Formula  Symmetry  Method  Onset of direct absorption at 1 per μm [eV]  Calculated onset above band gap [eV]  Onset of direct absorption at 10 per μm [eV]  Direct absorption at 589 nm [per μm]  Efficiency of an ideal solar cell 0.5 μm thick by direct absorption [%]
Rb₂Y₂Se₃S  No. 156  r2SCAN+rVV10 shifted to the HSE06 gap  3.61  0.85  3.74  0.00  0.6
K₃Rh(C₂O₄)₂Cl₂·4H₂O  No. 12  r2SCAN shifted to the HSE06 gap  4.81  0.89  4.87  0.00  0.0
C₁₀H₁₄B₂Cl₄N₂O₄Pd  No. 2  r2SCAN+rVV10 shifted to the HSE06 gap  3.52  0.20  4.68  0.00  1.0
Mg3Ta2O8  Cmce  r2SCAN shifted to the HSE06 gap  6.73  0.43  6.95  0.00  0.0